{"formula": "D022 ZrAl3", "sg": "I4/mmm", "xc": "r2SCAN", "permittivity at 633 nm (ε1)": 12, "permittivity at 633 nm (ε2)": 18}
{"formula": "Ba3Mg2Au4In2", "sg": "P-3m1", "xc": "r2SCAN", "permittivity at 633 nm (ε1)": -8.0, "permittivity at 633 nm (ε2)": 14}